Computed values

[r²SCAN] Fe2PtGe [I-4m2]: magnetic moment = 1.46 μ_B/atom
[r2SCAN+rVV10] CsAlI4 [I-4]: enthalpy of formation = -1.18 eV atom⁻¹
[r2SCAN+U] MnCrIr2O5F3 [Pca2_1] (remark: the magnetic order is undecided): maximum local magnetic moment = 4.24 μ_B, spontaneous magnetization = 0.00 T, absolute spin polarisation at the Fermi level = 0.0 %, energy by which FM order is favored over the best competing order = -7 meV per magnetic atom
[r²SCAN] NaCuMn3Se4 [Cm]: calculated energy gap = 1.53 eV
[r²SCAN] La2ZnSi3 [P6/mmm]: enthalpy of formation = -0.76 eV atom⁻¹
[r2SCAN+DMFT on the frontier bands at 600 K, paramagnetic] Rb2VCl6 [I4/mmm], bands: r2scan, kelvin: 600: PM-phase bandgap Eg with the frontier bands treated in DMFT = 3.1 eV, long-lived local moment along one axis from paramagnetic DMFT on the frontier bands = 1 μ_B
[r²SCAN] ReO(PO4) [P-1]: volume = 12.6 Å³/atom
[r²SCAN] ScZrMnNi3 [R3m]: volume = 14.2 Å³/atom